Simulation summary

* CH3OH adsorbed on Si/Ti-terminated Ti5Si3(0001): detailed balance with unit sticking on rev-vdW-DF2 (remark: this method missed its lab check on binding energies; the program warned about an electronic state) common logarithm of the desorption rate coefficient k_des in s⁻¹ at 200 °C 5.4, common logarithm of the desorption rate coefficient k_des in s⁻¹ at 300 °C 7.2, common logarithm of the desorption rate coefficient k_des in s⁻¹ at 400 °C 8.4
* CH₃CH₂CH₂N(CH₃)CH₃ on a NiSi(010) surface terminated by both Ni and Si atoms (indexed with b < a < c): detailed balance with unit sticking on r2SCAN+rVV10//rev-vdW-DF2 (remark: the same calculation in rev-vdW-DF2 missed its lab check on binding energies) common logarithm of the desorption rate coefficient k_des in s⁻¹ at 200 °C 2.8, common logarithm of the desorption rate coefficient k_des in s⁻¹ at 300 °C 5.4, common logarithm of the desorption rate coefficient k_des in s⁻¹ at 400 °C 7.2
* cyclo[C(CH₂)CHCHCHCH](ads) on Ir(100): detailed balance with unit sticking on optB88-vdW//rev-vdW-DF2 (remark: the same calculation in rev-vdW-DF2 missed its lab check on binding energies) common logarithm of the desorption rate coefficient k_des in s⁻¹ at 200 °C -24.7, common logarithm of the desorption rate coefficient k_des in s⁻¹ at 300 °C -17.1, common logarithm of the desorption rate coefficient k_des in s⁻¹ at 400 °C -11.8
* atomic I adsorbed on Al-terminated D023-ZrAl3(110): detailed balance with unit sticking on r2SCAN+rVV10//rev-vdW-DF2 (remark: the same calculation in rev-vdW-DF2 missed its lab check on binding energies) common logarithm of the desorption rate coefficient k_des in s⁻¹ at 200 °C -19.3, common logarithm of the desorption rate coefficient k_des in s⁻¹ at 300 °C -13.5, common logarithm of the desorption rate coefficient k_des in s⁻¹ at 400 °C -9.5
* Co(EtCp)2 adsorbed on Co/Si-terminated CoSi2(110): detailed balance with unit sticking on optB88-vdW//rev-vdW-DF2 (remark: the same calculation in rev-vdW-DF2 missed its lab check on binding energies) common logarithm of the desorption rate coefficient k_des in s⁻¹ at 200 °C 0.2, common logarithm of the desorption rate coefficient k_des in s⁻¹ at 300 °C 3.4, common logarithm of the desorption rate coefficient k_des in s⁻¹ at 400 °C 5.7
* Al(CH3)2Cp adsorbed on Al-terminated NiAl(100): detailed balance with unit sticking on r2SCAN+rVV10//rev-vdW-DF2 (remark: the same calculation in rev-vdW-DF2 missed its lab check on binding energies; an adsorbate's ring lies on the surface, and has nearly left its metal) common logarithm of the desorption rate coefficient k_des in s⁻¹ at 200 °C -9.8, common logarithm of the desorption rate coefficient k_des in s⁻¹ at 300 °C -4.6, common logarithm of the desorption rate coefficient k_des in s⁻¹ at 400 °C -0.9
* AlCp adsorbed on Al-terminated Ni2Al3(10-11): detailed balance with unit sticking on RPBE//rev-vdW-DF2 (remark: the same calculation in rev-vdW-DF2 missed its lab check on binding energies) common logarithm of the desorption rate coefficient k_des in s⁻¹ at 200 °C 2.4, common logarithm of the desorption rate coefficient k_des in s⁻¹ at 300 °C 4.6, common logarithm of the desorption rate coefficient k_des in s⁻¹ at 400 °C 6.2
* adsorbed CH₂CHCHCO on Al/Ru-terminated RuAl(110): detailed balance with unit sticking on r2SCAN+rVV10//rev-vdW-DF2 (remark: the same calculation in rev-vdW-DF2 missed its lab check on binding energies; the slab's lower magnetic state isn't used) common logarithm of the desorption rate coefficient k_des in s⁻¹ at 200 °C -14.4, common logarithm of the desorption rate coefficient k_des in s⁻¹ at 300 °C -8.5, common logarithm of the desorption rate coefficient k_des in s⁻¹ at 400 °C -4.4
* Al(N(CH3)2)2Cp adsorbed on Al/Cu-terminated η2-CuAl(001) (axes b < c < a): detailed balance with unit sticking on r2SCAN+rVV10//rev-vdW-DF2 (remark: the same calculation in rev-vdW-DF2 missed its lab check on binding energies; an adsorbate's ring lies on the surface, and has nearly left its metal) common logarithm of the desorption rate coefficient k_des in s⁻¹ at 200 °C -13.1, common logarithm of the desorption rate coefficient k_des in s⁻¹ at 300 °C -6.9, common logarithm of the desorption rate coefficient k_des in s⁻¹ at 400 °C -2.6
* Ni(iPr-dad)2 adsorbed on Ni(111), iPr-dad: 1,4-diisopropyl-1,4-diazabutadiene: detailed balance with unit sticking on optB88-vdW//rev-vdW-DF2 (remark: the same calculation in rev-vdW-DF2 missed its lab check on binding energies) common logarithm of the desorption rate coefficient k_des in s⁻¹ at 200 °C -10.5, common logarithm of the desorption rate coefficient k_des in s⁻¹ at 300 °C -4.8, common logarithm of the desorption rate coefficient k_des in s⁻¹ at 400 °C -0.8
* cyclo[CH(SiCl3)CHCHCHCH] adsorbed on Mo/Si-terminated tetragonal MoSi2(110): detailed balance with unit sticking on optB88-vdW//rev-vdW-DF2 (remark: the same calculation in rev-vdW-DF2 missed its lab check on binding energies; some starts fell apart, so it may be short-lived) common logarithm of the desorption rate coefficient k_des in s⁻¹ at 200 °C 1.1, common logarithm of the desorption rate coefficient k_des in s⁻¹ at 300 °C 4.3, common logarithm of the desorption rate coefficient k_des in s⁻¹ at 400 °C 6.5
* Rh(EtCp)(cod) adsorbed on Rh(100), cod: 1,5-cyclooctadiene: detailed balance with unit sticking on r2SCAN+rVV10//rev-vdW-DF2 (remark: the same calculation in rev-vdW-DF2 missed its lab check on binding energies; an adsorbed state has a lower form, perhaps behind a barrier) common logarithm of the desorption rate coefficient k_des in s⁻¹ at 200 °C -8.3, common logarithm of the desorption rate coefficient k_des in s⁻¹ at 300 °C -3.7, common logarithm of the desorption rate coefficient k_des in s⁻¹ at 400 °C -0.6